crystal, symmetry, system, lab value, method, remark, ε(0)
AlPOTe3, P1, -, -, r2SCAN meta-GGA, doubtful, 12.2
MgAl2HfO6, R3, -, -, r2SCAN meta-GGA, -, 12.5
Sb2SO6, C2/c, -, -, r2SCAN+D3(BJ), -, 12.4
cadmium cyanamide, R-3m, +2.4% shear deformation between [11-20] and [1-100], -, DFT (PBEsol), -, 11.8
Cu2GaBTe4, I-4, "+1% uniaxial strain along [100], other dimensions held", -, r2SCAN meta-GGA, doubtful, 12.7
Na2BiInS4, P2/m, -, -, DFT (PBEsol), -, 23.9
RbPtO6I, P312, "(11-20) biaxial strain, ε = -1.6%", -, r2SCAN meta-GGA, -, 6.7
InPS3Se, P1, "[001] axis strained by +3%, remaining dimensions unchanged", -, DFT (PBEsol), -, 9.9
Na2ZnHfSeS3, Cm, -, -, DFT (PBEsol), -, 7.7
InAlWO6, P-31c, "(0001) biaxial strain, ε = +1%", -, r2SCAN meta-GGA, -, 23.2
SnHfO3, R3m, -4.5% biaxial strain in the (0001) plane, -, DFT (PBEsol), -, 29.5
orthorhombic yttrium indium oxide, -, +2.25% shear deformation between [001] and [010], "unstrained YInO3 (hexagonal, P63cm): static permittivity = 10 (298 K, impedance analysis)", DFT (PBEsol), -, 42.9